{"formula": "Ba₂Pd₆GeAs", "sg": "R3̄m", "case": "neutral As-on-Pd antisite defect, 30-atom host supercell, chemical potentials taken from the elemental phases", "xc": "DFT (PBEsol)", "formation energy [eV]": 0.51}
{"formula": "MgZn₇O₈", "sg": "Cm", "case": "neutral vacant O site (site 8 of 8), 32-atom host supercell, chemical potentials taken from the elemental phases", "xc": "DFT-LDA", "remark": "doubtful: it includes the strain energy of another functional's geometry", "formation energy [eV]": 4.98}